Relaxed structures from a DFT study of Zr(MeCp)2 adsorbed on Al-terminated D023-ZrAl3(110)

They can include metastable forms and reference structures, such as a clean host or a free molecule. Learned potentials proposed many of the starting structures, and made any amorphous part.

A slab (Al110C12H14Zr31), relaxed in rev-vdW-DF2 with the first 80 atoms held:
167
Lattice="16.5987 0 0 -7.5872 14.7631 0 0 0 27.5" pbc="T T F"
Al 8.299 0 6
Al 15.389 0.738 6
Al 5.881 1.476 6
Al 12.971 2.215 6
Al 3.462 2.953 6
Al 10.552 3.691 6
Al 1.044 4.429 6
Al 8.134 5.167 6
Al -1.375 5.905 6
Al 5.715 6.643 6
Al -3.794 7.382 6
Al 3.296 8.12 6
Al 10.386 8.858 6
Al 0.878 9.596 6
Al 7.968 10.334 6
Al -1.541 11.072 6
Al 5.549 11.81 6
Al -3.959 12.549 6
Al 3.131 13.287 6
Al -6.378 14.025 6
Al 3.546 0.37 7.417
Zr 10.692 1.2 7.417
Zr 1.07 1.753 7.417
Al 8.216 2.583 7.417
Al -1.292 3.323 7.417
Zr 5.854 4.153 7.417
Zr 12.831 4.705 7.417
Al 3.379 5.535 7.417
Al 10.47 6.275 7.417
Zr 1.017 7.105 7.417
Zr 7.994 7.658 7.417
Al -1.458 8.488 7.417
Al 5.633 9.228 7.417
Zr -3.82 10.058 7.417
Zr 3.157 10.611 7.417
Al 10.303 11.441 7.417
Al 0.796 12.181 7.417
Zr 7.942 13.011 7.417
Zr -1.68 13.563 7.417
Al 5.466 14.393 7.417
Al 8.299 0 8.834
Al 15.389 0.738 8.834
Al 5.881 1.476 8.834
Al 12.971 2.215 8.834
Al 3.462 2.953 8.834
Al 10.552 3.691 8.834
Al 1.044 4.429 8.834
Al 8.134 5.167 8.834
Al -1.375 5.905 8.834
Al 5.715 6.643 8.834
Al -3.794 7.382 8.834
Al 3.296 8.12 8.834
Al 10.386 8.858 8.834
Al 0.878 9.596 8.834
Al 7.968 10.334 8.834
Al -1.541 11.072 8.834
Al 5.549 11.81 8.834
Al -3.959 12.549 8.834
Al 3.131 13.287 8.834
Al -6.378 14.025 8.834
Zr 3.488 0.276 10.25
Al 10.634 1.106 10.25
Al 1.127 1.846 10.25
Zr 8.273 2.676 10.25
Zr -1.349 3.229 10.25
Al 5.797 4.059 10.25
Al 12.889 4.799 10.25
Zr 3.436 5.629 10.25
Zr 10.413 6.182 10.25
Al 0.96 7.012 10.25
Al 8.051 7.752 10.25
Zr -1.401 8.582 10.25
Zr 5.576 9.134 10.25
Al -3.877 9.964 10.25
Al 3.214 10.704 10.25
Zr 10.36 11.534 10.25
Zr 0.738 12.087 10.25
Al 7.885 12.917 10.25
Al -1.623 13.657 10.25
Zr 5.523 14.487 10.25
Al 8.3 0.001 11.574
Al 5.876 1.474 11.58
Al 3.462 2.952 11.582
Al 1.048 4.423 11.586
Al -1.373 5.9 11.585
Al -3.795 7.383 11.584
Al 10.388 8.863 11.579
Al 7.969 10.337 11.564
Al 5.549 11.814 11.573
Al 15.376 0.751 11.732
Al 12.975 2.213 11.684
Al 10.535 3.693 11.706
Al 8.139 5.161 11.709
Al 5.696 6.653 11.718
Al 3.31 8.107 11.723
Al 0.863 9.604 11.722
Al -1.525 11.063 11.719
Al -3.973 12.559 11.722
Al 3.118 13.288 11.66
Al -6.368 14.01 11.721
Zr 5.838 4.136 13.047
Zr 12.83 4.691 13.037
Zr 7.999 7.672 13.043
Zr 3.156 10.607 13.045
Zr -1.665 13.574 13.05
Zr 10.711 1.205 13.078
Zr 1.067 1.744 13.069
Zr 1.006 7.087 13.053
Zr -3.826 10.046 13.052
Zr 7.925 13.001 13.071
Al 5.489 14.434 13.1
Al 3.509 0.296 13.381
Al 8.277 2.673 13.421
Al -1.349 3.219 13.388
Al 3.416 5.601 13.399
Al 10.411 6.161 13.442
Al -1.417 8.557 13.407
Al 5.578 9.147 13.423
Al 10.356 11.53 13.422
Al 0.771 12.119 13.421
Al 8.3 0.009 14.215
Al 5.882 1.477 14.229
Al 3.451 2.946 14.232
Al 1.028 4.418 14.239
Al -1.389 5.894 14.232
Al 12.797 7.359 14.227
Al 10.39 8.85 14.224
Al 7.973 10.323 14.192
Al 5.519 11.822 14.22
Al 3.156 13.302 14.388
Al 8.106 5.178 14.513
Al 12.985 2.23 14.598
Al 10.549 3.673 14.65
Al 5.696 6.642 14.553
Al 3.3 8.104 14.555
Al 0.863 9.605 14.555
Al -1.526 11.063 14.553
Al -3.957 12.556 14.554
Al -6.338 14.039 14.557
Al 15.37 0.704 14.675
Zr 5.434 14.368 15.952
H 8.18 2.608 16.555
H 5.671 11.085 16.581
H 7.99 12.492 16.587
C 12.294 3.374 16.908
C 10.884 3.607 16.899
H 13.067 4.138 16.85
C 5.828 12.076 17.015
H 10.435 4.591 17.053
C 7.071 12.769 17.096
C 12.507 1.99 17.151
C 10.228 2.356 17.184
C 11.214 1.381 17.337
H 3.065 11.68 17.327
H 8.503 1.096 17.447
C 8.762 2.163 17.381
H 13.473 1.608 17.497
H 11 0.351 17.623
C 4.867 12.751 17.832
C 6.893 13.884 17.947
C 3.495 12.251 18.163
H 7.661 14.602 18.224
H 8.422 2.652 18.309
H 2.802 13.07 18.41
C 5.541 13.867 18.403
H 3.533 11.584 19.042
H 5.098 14.583 19.093

A slab (Al110C12H14Zr31), relaxed in rev-vdW-DF2 with the first 80 atoms held:
167
Lattice="16.5987 0 0 -7.5872 14.7631 0 0 0 27.5" pbc="T T F"
Al 8.299 0 6
Al 15.389 0.738 6
Al 5.881 1.476 6
Al 12.971 2.215 6
Al 3.462 2.953 6
Al 10.552 3.691 6
Al 1.044 4.429 6
Al 8.134 5.167 6
Al -1.375 5.905 6
Al 5.715 6.643 6
Al -3.794 7.382 6
Al 3.296 8.12 6
Al 10.386 8.858 6
Al 0.878 9.596 6
Al 7.968 10.334 6
Al -1.541 11.072 6
Al 5.549 11.81 6
Al -3.959 12.549 6
Al 3.131 13.287 6
Al -6.378 14.025 6
Al 3.546 0.37 7.417
Zr 10.692 1.2 7.417
Zr 1.07 1.753 7.417
Al 8.216 2.583 7.417
Al -1.292 3.323 7.417
Zr 5.854 4.153 7.417
Zr 12.831 4.705 7.417
Al 3.379 5.535 7.417
Al 10.47 6.275 7.417
Zr 1.017 7.105 7.417
Zr 7.994 7.658 7.417
Al -1.458 8.488 7.417
Al 5.633 9.228 7.417
Zr -3.82 10.058 7.417
Zr 3.157 10.611 7.417
Al 10.303 11.441 7.417
Al 0.796 12.181 7.417
Zr 7.942 13.011 7.417
Zr -1.68 13.563 7.417
Al 5.466 14.393 7.417
Al 8.299 0 8.834
Al 15.389 0.738 8.834
Al 5.881 1.476 8.834
Al 12.971 2.215 8.834
Al 3.462 2.953 8.834
Al 10.552 3.691 8.834
Al 1.044 4.429 8.834
Al 8.134 5.167 8.834
Al -1.375 5.905 8.834
Al 5.715 6.643 8.834
Al -3.794 7.382 8.834
Al 3.296 8.12 8.834
Al 10.386 8.858 8.834
Al 0.878 9.596 8.834
Al 7.968 10.334 8.834
Al -1.541 11.072 8.834
Al 5.549 11.81 8.834
Al -3.959 12.549 8.834
Al 3.131 13.287 8.834
Al -6.378 14.025 8.834
Zr 3.488 0.276 10.25
Al 10.634 1.106 10.25
Al 1.127 1.846 10.25
Zr 8.273 2.676 10.25
Zr -1.349 3.229 10.25
Al 5.797 4.059 10.25
Al 12.889 4.799 10.25
Zr 3.436 5.629 10.25
Zr 10.413 6.182 10.25
Al 0.96 7.012 10.25
Al 8.051 7.752 10.25
Zr -1.401 8.582 10.25
Zr 5.576 9.134 10.25
Al -3.877 9.964 10.25
Al 3.214 10.704 10.25
Zr 10.36 11.534 10.25
Zr 0.738 12.087 10.25
Al 7.885 12.917 10.25
Al -1.623 13.657 10.25
Zr 5.523 14.487 10.25
Al 5.881 1.478 11.558
Al 3.459 2.957 11.564
Al 1.041 4.429 11.578
Al -1.378 5.905 11.587
Al 12.803 7.376 11.582
Al 10.384 8.854 11.58
Al 7.972 10.332 11.581
Al 5.556 11.809 11.579
Al 3.137 13.291 11.57
Al 8.3 0.005 11.662
Al 15.372 0.751 11.725
Al 12.986 2.206 11.722
Al 10.539 3.697 11.727
Al 8.153 5.151 11.726
Al 5.702 6.651 11.72
Al 3.317 8.109 11.719
Al 0.87 9.6 11.688
Al -1.541 11.06 11.679
Al -6.375 14.018 11.712
Al -4.001 12.563 11.75
Zr 5.848 4.127 13.047
Zr 1.016 7.097 13.043
Zr -3.834 10.046 13.041
Zr 3.167 10.62 13.044
Zr -1.68 13.586 13.006
Zr 10.69 1.183 13.058
Zr 1.077 1.764 13.054
Zr 12.84 4.716 13.057
Zr 8.005 7.664 13.052
Zr 7.936 12.999 13.052
Al 3.484 0.291 13.347
Al -1.395 8.583 13.346
Al 8.261 2.634 13.398
Al -1.334 3.248 13.41
Al 3.432 5.616 13.387
Al 10.424 6.197 13.408
Al 5.591 9.144 13.398
Al 10.36 11.53 13.415
Al 0.727 12.078 13.438
Al 5.521 14.472 13.408
Al 5.877 1.468 14.199
Al 3.454 2.975 14.196
Al 1.046 4.442 14.225
Al -1.37 5.913 14.238
Al -3.784 7.388 14.231
Al 10.391 8.866 14.229
Al 7.97 10.332 14.229
Al 5.551 11.805 14.221
Al 3.142 13.277 14.212
Al 8.365 0.001 14.429
Al 5.716 6.634 14.549
Al 3.325 8.102 14.531
Al 15.383 0.745 14.561
Al 12.986 2.207 14.556
Al 10.532 3.693 14.564
Al 8.142 5.146 14.565
Al 0.912 9.564 14.595
Al -1.625 11.076 14.552
Al -6.371 14.018 14.555
Al -3.951 12.561 14.664
Zr -1.485 13.779 16.009
H 3.636 1.028 16.503
H 6.023 2.325 16.542
H 3.195 10.886 16.557
H -1.729 9.266 16.663
C -0.939 10.013 16.735
C 0.468 9.736 16.811
C 4.528 0.723 17.049
C 5.804 1.362 17.008
H 0.866 8.733 16.987
C -1.124 11.395 17.032
C 1.138 10.951 17.186
H -2.104 11.787 17.345
C 0.173 11.953 17.303
H 8.56 1.664 17.413
C 2.596 11.101 17.459
H 0.407 12.97 17.631
H 2.837 12.123 17.787
C 6.706 0.657 17.859
C -2.965 14.381 17.925
C 8.089 1.1 18.232
H 2.927 10.399 18.241
H -3.778 13.707 18.184
C -1.625 14.338 18.42
H 8.745 0.252 18.478
H 8.056 1.754 19.12
H -1.242 13.618 19.142

A slab (Al110C12H14Zr31), relaxed in rev-vdW-DF2 with the first 80 atoms held:
167
Lattice="16.5987 0 0 -7.5872 14.7631 0 0 0 27.5" pbc="T T F"
Al 8.299 0 6
Al 15.389 0.738 6
Al 5.881 1.476 6
Al 12.971 2.215 6
Al 3.462 2.953 6
Al 10.552 3.691 6
Al 1.044 4.429 6
Al 8.134 5.167 6
Al -1.375 5.905 6
Al 5.715 6.643 6
Al -3.794 7.382 6
Al 3.296 8.12 6
Al 10.386 8.858 6
Al 0.878 9.596 6
Al 7.968 10.334 6
Al -1.541 11.072 6
Al 5.549 11.81 6
Al -3.959 12.549 6
Al 3.131 13.287 6
Al -6.378 14.025 6
Al 3.546 0.37 7.417
Zr 10.692 1.2 7.417
Zr 1.07 1.753 7.417
Al 8.216 2.583 7.417
Al -1.292 3.323 7.417
Zr 5.854 4.153 7.417
Zr 12.831 4.705 7.417
Al 3.379 5.535 7.417
Al 10.47 6.275 7.417
Zr 1.017 7.105 7.417
Zr 7.994 7.658 7.417
Al -1.458 8.488 7.417
Al 5.633 9.228 7.417
Zr -3.82 10.058 7.417
Zr 3.157 10.611 7.417
Al 10.303 11.441 7.417
Al 0.796 12.181 7.417
Zr 7.942 13.011 7.417
Zr -1.68 13.563 7.417
Al 5.466 14.393 7.417
Al 8.299 0 8.834
Al 15.389 0.738 8.834
Al 5.881 1.476 8.834
Al 12.971 2.215 8.834
Al 3.462 2.953 8.834
Al 10.552 3.691 8.834
Al 1.044 4.429 8.834
Al 8.134 5.167 8.834
Al -1.375 5.905 8.834
Al 5.715 6.643 8.834
Al -3.794 7.382 8.834
Al 3.296 8.12 8.834
Al 10.386 8.858 8.834
Al 0.878 9.596 8.834
Al 7.968 10.334 8.834
Al -1.541 11.072 8.834
Al 5.549 11.81 8.834
Al -3.959 12.549 8.834
Al 3.131 13.287 8.834
Al -6.378 14.025 8.834
Zr 3.488 0.276 10.25
Al 10.634 1.106 10.25
Al 1.127 1.846 10.25
Zr 8.273 2.676 10.25
Zr -1.349 3.229 10.25
Al 5.797 4.059 10.25
Al 12.889 4.799 10.25
Zr 3.436 5.629 10.25
Zr 10.413 6.182 10.25
Al 0.96 7.012 10.25
Al 8.051 7.752 10.25
Zr -1.401 8.582 10.25
Zr 5.576 9.134 10.25
Al -3.877 9.964 10.25
Al 3.214 10.704 10.25
Zr 10.36 11.534 10.25
Zr 0.738 12.087 10.25
Al 7.885 12.917 10.25
Al -1.623 13.657 10.25
Zr 5.523 14.487 10.25
Al 8.299 0.005 11.583
Al 5.881 1.477 11.583
Al 3.47 2.953 11.587
Al 1.049 4.429 11.578
Al -1.377 5.906 11.579
Al 12.801 7.378 11.579
Al 10.385 8.855 11.564
Al 7.966 10.332 11.572
Al 3.13 13.286 11.573
Al 15.376 0.748 11.72
Al 12.986 2.204 11.718
Al 10.536 3.698 11.722
Al 8.151 5.165 11.723
Al 5.696 6.651 11.735
Al 3.3 8.116 11.689
Al 0.868 9.611 11.709
Al -1.534 11.071 11.708
Al 5.542 11.822 11.66
Al -3.976 12.561 11.718
Al -6.361 14.018 11.722
Zr 10.688 1.183 13.049
Zr 1.029 7.113 13.039
Zr -3.831 10.046 13.043
Zr 7.945 13.014 13.044
Zr -1.673 13.585 13.048
Zr 1.081 1.77 13.052
Zr 5.861 4.161 13.072
Zr 12.838 4.715 13.051
Zr 7.995 7.677 13.07
Al 5.602 9.186 13.104
Zr 3.164 10.597 13.07
Al 3.505 0.306 13.4
Al 8.263 2.648 13.383
Al -1.337 3.249 13.408
Al 3.446 5.633 13.391
Al 10.414 6.187 13.422
Al -1.385 8.593 13.446
Al 10.349 11.524 13.422
Al 0.74 12.073 13.436
Al 5.508 14.443 13.416
Al 5.882 1.488 14.233
Al 3.465 2.971 14.24
Al 1.045 4.442 14.217
Al -1.364 5.919 14.216
Al -3.786 7.381 14.223
Al 10.396 8.857 14.193
Al 7.941 10.354 14.217
Al 3.121 13.284 14.214
Al 0.713 14.759 14.234
Al 5.55 11.791 14.387
Al -1.565 11.091 14.513
Al 15.373 0.744 14.553
Al 12.984 2.204 14.551
Al 10.545 3.686 14.556
Al 8.139 5.126 14.56
Al 3.297 8.098 14.586
Al -3.968 12.565 14.552
Al -6.362 14.027 14.554
Al 5.737 6.686 14.684
Al 0.893 9.591 14.666
Zr 5.635 9.294 15.954
H 8.668 10.545 16.541
H 0.629 6.614 16.705
H 8.455 7.846 16.669
C 1.095 9.412 16.922
C 7.85 9.982 16.994
C 1.912 10.593 17.027
H 1.551 11.618 16.963
H 2.303 6.146 17.084
C 1.946 8.275 17.087
C 7.786 8.564 17.139
H 0.015 9.381 17.09
C 3.272 8.763 17.232
C 3.231 10.202 17.242
C 1.506 6.868 17.32
H 4.058 10.894 17.416
H 4.064 8.12 17.628
H 6.67 6.095 17.828
C 6.808 10.554 17.782
H 6.623 11.617 17.919
C 6.718 8.244 18.014
H 1.225 6.726 18.378
C 6.119 9.482 18.406
C 6.394 6.881 18.546
H 5.327 6.766 18.786
H 5.275 9.581 19.086
H 6.954 6.696 19.478

A slab (Al110C12H14Zr31), relaxed in rev-vdW-DF2 with the first 80 atoms held:
167
Lattice="16.5987 0 0 -7.5872 14.7631 0 0 0 27.5" pbc="T T F"
Al 8.299 0 6
Al 15.389 0.738 6
Al 5.881 1.476 6
Al 12.971 2.215 6
Al 3.462 2.953 6
Al 10.552 3.691 6
Al 1.044 4.429 6
Al 8.134 5.167 6
Al -1.375 5.905 6
Al 5.715 6.643 6
Al -3.794 7.382 6
Al 3.296 8.12 6
Al 10.386 8.858 6
Al 0.878 9.596 6
Al 7.968 10.334 6
Al -1.541 11.072 6
Al 5.549 11.81 6
Al -3.959 12.549 6
Al 3.131 13.287 6
Al -6.378 14.025 6
Al 3.546 0.37 7.417
Zr 10.692 1.2 7.417
Zr 1.07 1.753 7.417
Al 8.216 2.583 7.417
Al -1.292 3.323 7.417
Zr 5.854 4.153 7.417
Zr 12.831 4.705 7.417
Al 3.379 5.535 7.417
Al 10.47 6.275 7.417
Zr 1.017 7.105 7.417
Zr 7.994 7.658 7.417
Al -1.458 8.488 7.417
Al 5.633 9.228 7.417
Zr -3.82 10.058 7.417
Zr 3.157 10.611 7.417
Al 10.303 11.441 7.417
Al 0.796 12.181 7.417
Zr 7.942 13.011 7.417
Zr -1.68 13.563 7.417
Al 5.466 14.393 7.417
Al 8.299 0 8.834
Al 15.389 0.738 8.834
Al 5.881 1.476 8.834
Al 12.971 2.215 8.834
Al 3.462 2.953 8.834
Al 10.552 3.691 8.834
Al 1.044 4.429 8.834
Al 8.134 5.167 8.834
Al -1.375 5.905 8.834
Al 5.715 6.643 8.834
Al -3.794 7.382 8.834
Al 3.296 8.12 8.834
Al 10.386 8.858 8.834
Al 0.878 9.596 8.834
Al 7.968 10.334 8.834
Al -1.541 11.072 8.834
Al 5.549 11.81 8.834
Al -3.959 12.549 8.834
Al 3.131 13.287 8.834
Al -6.378 14.025 8.834
Zr 3.488 0.276 10.25
Al 10.634 1.106 10.25
Al 1.127 1.846 10.25
Zr 8.273 2.676 10.25
Zr -1.349 3.229 10.25
Al 5.797 4.059 10.25
Al 12.889 4.799 10.25
Zr 3.436 5.629 10.25
Zr 10.413 6.182 10.25
Al 0.96 7.012 10.25
Al 8.051 7.752 10.25
Zr -1.401 8.582 10.25
Zr 5.576 9.134 10.25
Al -3.877 9.964 10.25
Al 3.214 10.704 10.25
Zr 10.36 11.534 10.25
Zr 0.738 12.087 10.25
Al 7.885 12.917 10.25
Al -1.623 13.657 10.25
Zr 5.523 14.487 10.25
Al 5.884 1.472 11.584
Al 3.464 2.945 11.57
Al -1.377 5.903 11.561
Al 12.799 7.383 11.565
Al 10.386 8.86 11.578
Al 7.968 10.337 11.581
Al 5.555 11.815 11.573
Al 3.133 13.29 11.581
Al 0.715 14.761 11.581
Al 15.379 0.748 11.725
Al 12.994 2.206 11.725
Al 10.54 3.7 11.719
Al 1.041 4.425 11.658
Al 8.153 5.155 11.721
Al 5.707 6.65 11.692
Al 3.305 8.124 11.683
Al -1.532 11.073 11.713
Al -3.978 12.56 11.725
Al -6.362 14.016 11.72
Al 0.846 9.626 11.752
Zr 5.852 4.142 13.047
Zr 12.85 4.724 13.047
Zr 0.991 7.088 13.003
Zr 7.999 7.663 13.047
Zr 3.162 10.627 13.047
Zr 10.691 1.188 13.051
Zr 1.086 1.762 13.057
Zr -3.827 10.048 13.053
Zr 7.937 13 13.054
Zr -1.671 13.574 13.054
Al -1.421 8.575 13.345
Al 3.504 0.287 13.405
Al 8.271 2.659 13.396
Al -1.316 3.263 13.398
Al 3.436 5.64 13.435
Al 10.42 6.191 13.391
Al 5.574 9.13 13.363
Al 10.353 11.516 13.408
Al 0.743 12.086 13.422
Al 5.517 14.478 13.408
Al 8.303 0.001 14.23
Al 5.889 1.482 14.229
Al 3.481 2.949 14.214
Al -1.371 5.916 14.209
Al 12.782 7.382 14.199
Al 10.377 8.851 14.225
Al 7.971 10.331 14.225
Al 5.55 11.811 14.212
Al 3.126 13.282 14.23
Al 1.073 4.362 14.423
Al 10.56 3.695 14.548
Al 8.157 5.149 14.535
Al 3.25 8.187 14.547
Al 15.381 0.757 14.561
Al 12.994 2.22 14.563
Al 5.749 6.64 14.612
Al -1.533 11.069 14.554
Al -3.967 12.554 14.561
Al -6.362 14.017 14.555
Al 0.864 9.568 14.665
Zr 0.93 6.808 16.009
H -2.121 5.526 16.476
H -1.91 8.224 16.639
H 5.866 9.687 16.561
C 5.418 6.887 16.844
C 4.553 8.026 16.949
H 4.977 4.683 16.951
C 4.61 5.707 16.98
C -1.312 6.08 16.958
H 6.491 6.939 17.042
H 4.192 10.156 16.958
C 3.283 6.093 17.141
C -1.256 7.498 17.122
C 3.223 7.532 17.084
C 4.991 9.433 17.18
H 2.465 5.38 17.309
H 2.419 8.186 17.45
C -0.291 5.495 17.764
H -0.118 4.431 17.901
H -0.135 9.956 17.867
C -0.219 7.808 18.035
H 5.29 9.564 18.235
C 0.383 6.565 18.417
C 0.087 9.163 18.596
H 1.139 9.26 18.903
H 1.207 6.464 19.122
H -0.527 9.345 19.493
